According to HSE06, iron substituting for gallium near the interface of amorphous Al2O3 on amorphous InGaZnO4 (within non-crystalline InGaZnO4, 2.3 Å from interface no. 1) (remark: one site in one model; shallow levels aren't counted) has an equilibrium charge state for EF = E_VBM of a-InGaZnO4 of 2 e and a charge state of lowest formation energy at the conduction band minimum of amorphous InGaZnO4 of 0.00 e.
According to HISS, oxygen-vacancy–hydrogen complex near the amorphous SiO2/amorphous InGaZnO4 interface (model no. 2) (within non-crystalline SiO2, 1.7 Å from interface no. 1) (remark: one site in one model; shallow levels aren't counted; the passivant doesn't stay bonded at the defect; includes a wider rearrangement of the stack; its depth differs with its charge) has an equilibrium charge state for EF = E_VBM of a-InGaZnO4 of 3 e and a charge state of lowest formation energy at the conduction band minimum of amorphous InGaZnO4 of -1 e.